Calculated properties

compound & case & functional & remark & core-level V 2p3/2 binding-energy shift (relative to V bonded to O and 3 Cl in gaseous VOCl3) [eV] & final-state (screening) part of the V 2p3/2 shift (relative to V bonded to O and 3 Cl in gaseous VOCl3) [eV] \\
\hline
silanol-terminated SiO₂ (α-cristobalite, (101) face) with 4.9 single ≡Si–OH sites per nm² & V atom (in Cl3V; bonded to 3 Cl, and to 2 O of the surface) of the adsorbed product of the step O-H* + VCl4 → O-VCl3* + HCl, 0.61 nm⁻² coverage & r2SCAN ΔSCF on r2SCAN+rVV10 geometries & not checked against measurements; the product may have lower forms; less sure, as electrons probably drifted into a level that the hole pulls down; about the mean of a spin-split line; less sure for a transition metal in a compound & -1.81 & -1.01 \\